Computed values

Sc4Pd3Pt (R-3m) was studied in DFT (r2SCAN), where its Drude plasma energy ħΩ_p equals 5.76 eV, its vF,rms equals 6.11 ×10⁵ m/s, its figure of merit ρ0λ equals 9.48 ×10⁻¹⁶ Ω m², its minimum plasma frequency equals 5.73 eV, its largest principal value of ωp equals 5.78 eV and its product of resistivity and electron mean free path along the most favourable axis equals 9.40 ×10⁻¹⁶ Ω m².
Within DFT (r2SCAN), CuSc3 (Immm, orthorhombic) is found to have a Drude plasma energy ħΩ_p of 3.27 eV, a vF,rms of 3.13 ×10⁵ m/s, a figure of merit ρ0λ of 15.3 ×10⁻¹⁶ Ω m², a minimum plasma frequency of 2.91 eV, a largest principal value of ωp of 3.80 eV and a product of resistivity and electron mean free path along the most favourable axis of 12.5 ×10⁻¹⁶ Ω m².
Sn2Ga2Mg (P4/mbm, tetragonal) was studied in DFT (r2SCAN), where its Drude plasma energy ħΩ_p equals 7.34 eV, its vF,rms equals 10.6 ×10⁵ m/s, its figure of merit ρ0λ equals 10.3 ×10⁻¹⁶ Ω m², its minimum plasma frequency equals 6.76 eV, its largest principal value of ωp equals 8.37 eV and its product of resistivity and electron mean free path along the most favourable axis equals 8.13 ×10⁻¹⁶ Ω m².
Al2Zn5Ag4 (P2/m, monoclinic) was studied in DFT (r2SCAN), where its Drude plasma energy ħΩ_p equals 6.04 eV, its vF,rms equals 9.89 ×10⁵ m/s, its figure of merit ρ0λ equals 14.2 ×10⁻¹⁶ Ω m², its minimum plasma frequency equals 5.86 eV, its largest principal value of ωp equals 6.25 eV and its product of resistivity and electron mean free path along the most favourable axis equals 13.6 ×10⁻¹⁶ Ω m².
Al2Y6ON (Fm-3m, cubic) was studied in DFT (r2SCAN), where its Drude plasma energy ħΩ_p equals 3.37 eV, its vF,rms equals 4.41 ×10⁵ m/s and its figure of merit ρ0λ equals 20.0 ×10⁻¹⁶ Ω m².
PbCuSm (P6_3mc, hexagonal) was studied in DFT (r2SCAN), where its Drude plasma energy ħΩ_p equals 1.83 eV, its vF,rms equals 4.83 ×10⁵ m/s, its figure of merit ρ0λ equals 83.9 ×10⁻¹⁶ Ω m², its minimum plasma frequency equals 1.22 eV, its largest principal value of ωp equals 2.07 eV and its product of resistivity and electron mean free path along the most favourable axis equals 69.5 ×10⁻¹⁶ Ω m².
Within DFT (r2SCAN), Pd5Ba2P4 (Fmmm, orthorhombic) is found to have a Drude plasma energy ħΩ_p of 3.16 eV, a vF,rms of 4.51 ×10⁵ m/s, a figure of merit ρ0λ of 23.6 ×10⁻¹⁶ Ω m², a minimum plasma frequency of 2.94 eV, a largest principal value of ωp of 3.36 eV and a product of resistivity and electron mean free path along the most favourable axis of 22.3 ×10⁻¹⁶ Ω m².
Ni2MoV (P4/mmm, tetragonal) was studied in DFT (r2SCAN), where its Drude plasma energy ħΩ_p equals 5.35 eV, its vF,rms equals 4.35 ×10⁵ m/s, its figure of merit ρ0λ equals 8.34 ×10⁻¹⁶ Ω m², its minimum plasma frequency equals 4.93 eV, its largest principal value of ωp equals 5.54 eV and its product of resistivity and electron mean free path along the most favourable axis equals 7.82 ×10⁻¹⁶ Ω m².